Computed values

We ran HSE06 on threefold-coordinated oxygen vacancy in HfO2 at Δμ(O) = −1.9 eV and found that its thermodynamic trap depth for the first electron is 2.10 eV, its defect relaxation energy for the first captured electron is 1.28 eV, its effective correlation energy U is 0.515 eV and its binding energy E_b is 0.000 eV.